First-principles data

Sn$_{2}$ZnTe$_{3}$ [P$\bar{3}$m1] by GGA-PBEsol (remark: doubtful) -> density of states within about 0.2 eV of the Fermi level 0.247 states/eV per atom
WReS$_{4}$ [Cm] by DFT-LDA -> density of states within about 0.2 eV of the Fermi level 0.460 states/eV per atom
SiC [P$\bar{6}$m2] by WC -> density of states within about 0.2 eV of the Fermi level 0.293 states/eV per atom, mean Fermi velocity 10.71 10⁵ m/s
FeCo [Pm$\bar{3}$m], at the lattice parameters of FePd by GGA-PBE (remark: doubtful) -> density of states within about 0.2 eV of the Fermi level 0.545 states/eV per atom, spin polarisation near the Fermi level -39.19 %
Cu2O3 [Pn-3m] by GGA-PBE -> density of states within about 0.2 eV of the Fermi level 0.852 states/eV per atom
NiAl$_{7}$ [C2/m], -2.25% equibiaxial strain in (001), other strain components zero by GGA-PBEsol (remark: doubtful: the k-mesh, or the interpolation on it, may be too coarse) -> density of states within about 0.2 eV of the Fermi level 0.392 states/eV per atom
WNbS$_{4}$ [P$\bar{6}$m2] by DFT-LDA -> density of states within about 0.2 eV of the Fermi level 0.415 states/eV per atom
BaCoOSe [Cmcm] by GGA-PBEsol -> density of states within about 0.2 eV of the Fermi level 0.580 states/eV per atom, spin polarisation near the Fermi level -71.65 %, largest spin moment on one atom 2.294 μB
NbSn$_{2}$S$_{6}$ [P$\bar{3}$m1], at the lattice parameters of VSn$_{2}$S$_{6}$ by DFT-LDA -> density of states within about 0.2 eV of the Fermi level 0.261 states/eV per atom
Zr$_{6}$NiTe$_{2}$ [P$\bar{6}$2m] by RPBE -> density of states within about 0.2 eV of the Fermi level 0.631 states/eV per atom
WMoGe$_{2}$Si$_{2}$ [P4/mmm] by DFT-LDA -> density of states within about 0.2 eV of the Fermi level 0.155 states/eV per atom
Cu$_{3}$In$_{3}$Sn$_{2}$ [P4mm] by r2SCAN+rVV10 -> density of states within about 0.2 eV of the Fermi level 0.376 states/eV per atom